A (110)-cut slab of Hf$_3$Pd$_2$Ru (about 9 Å thick) was studied in BEEF-vdW, where its density of electronic states g(E) within roughly 0.2 eV on either side of the Fermi level equals 0.752 states/eV per atom.
An Au dopant on a Cu site in hexagonal Co$_5$Cu$_2$Ru in No. 187 (12.5% Au) was studied in DFT-r2SCAN, where its density of electronic states g(E) within roughly 0.4 eV on either side of the Fermi level equals 0.795 states/eV per atom, its near-E$_F$ spin polarization equals -48.25 %, its total magnetic moment per cell equals 39.27 μ_B and its largest on-site spin moment equals 1.935 μ_B.